## Cs2RuCl2Br4 (I4/mmm, no. 139), neutral Cl antisite on the Br site, 36-atom cell, from the pure elements
MS1 results
remark: doubtful: it includes the strain energy of another functional's geometry
defect formation energy: -0.33 eV

## In2Ga6AsSb7 (Cm, no. 8), neutral Ga vacancy (site 4 of 6), 48-atom cell, from the pure elements
r2SCAN meta-GGA results
remark: doubtful
defect formation energy: 1.89 eV

## Nb2Mo3Se10 (Cm, no. 8)
r²SCAN+D3(BJ) results
density of states within about 0.4 eV of the Fermi energy: 0.280 states/eV per atom

## MoCu3Se4 (P-43m, no. 215)
DFT-LDA results
density of states within about 0.4 eV of the Fermi energy: 0.772 states/eV per atom

## Mn9Si2Ge (P-3m1, no. 164)
PBEsol+DMFT results
maximum long-time d-shell magnetic moment in the paramagnetic phase: 2.536 μ_B
largest instantaneous d-electron local moment: 3.006 μ_B

## Ni2CuAl (I4/mmm, no. 139), (1 0 0)-oriented surface, 9.3 Å film
r²SCAN+rVV10 results
γ_surf: 2.52 J/m^2

## WPd12 (Im-3, no. 204), (0 0 1)-oriented surface, 3.7 Å film
vdW-DF3-opt2 results
calculated band-gap energy: 0.00 eV

## Sr2Mg2Zn3CuSi4 (Cm, no. 8)
PET-OMat-S (machine-learned potential) results
B_0: 55 GPa

## MgV3O4F4 (Pm), neutral V vacancy (next to 6 O), 24-atom cell, from the pure elements
MS-B86bl results
remark: doubtful: it includes the strain energy of another functional's geometry
defect formation energy: 4.02 eV

## ZrTeS4 (P2/m, no. 10), sheet, 4 layers
rVV10 results
calculated minimum vertical band gap: 1.159 eV

## Cd2HgSeTe2 (C2, no. 5), Sb atom occupying a Te lattice site, 1 in 8
DFT (PBEsol) results
energy of substitution: 1.03 eV

## wolframite-type InVO4 (P2/c)
r²SCANh results
calculated widest DOS gap near the Fermi level E_F: 2.862 eV
calculated ε(lowest unoccupied) − ε(highest occupied): 2.862 eV